Computed values

Mo4SSe3Te4 [Cm] (at 8 GPa) was studied in r²SCAN+rVV10, where its calculated band gap equals 0.27 eV.

MgBeCd4Se6 [P3m1] was studied in hybrid DFT (HSE06), where its calculated band gap equals 1.84 eV.

C18H12N4 [P-1] (at 1.5 GPa) was studied in SCC-DFTB+LJ (tight binding), where its calculated band gap equals 1.83 eV.

Within HSE12s, MgSc5Ni3Au3 [Imm2] (on the lattice of MgSc5Cu3Ni3) is found to have a calculated band gap of 0.00 eV.

MgGa2SSe3 [P1] was studied in PBE0, where its calculated band gap equals 3.72 eV.

Within DFT (PBEsol), BaMgAg2V2O8 [P-3] (uniaxially strained by -1.6% along [0001]) is found to have a calculated band gap of 2.79 eV.

W3Nb3Pt2 [Pmm2] was studied in DFT (r2SCAN), where its calculated band gap equals 0.00 eV.

Within PBEsol+SOC, Li2NbVS4 [P-6m2] (with the lattice vectors of Li2NbVSe4) is found to have a calculated band gap of 0.00 eV.

Pb3HgTe4 [P1] was studied in hybrid DFT (HSE06), where its calculated band gap equals 0.98 eV.

Within DFT (PBEsol), Ca2Au3Ga [R-3m] (with the lattice vectors of Ca2Pd3Ga) is found to have a calculated band gap of 0.00 eV.

Ga3AlSe3S [P3m1] (external pressure of 1.5 GPa) was studied in HSE06+D3(BJ), where its calculated band gap equals 1.64 eV.

FeCoB2 [Amm2] was studied in optB86b-vdW, where its calculated band gap equals 0.00 eV.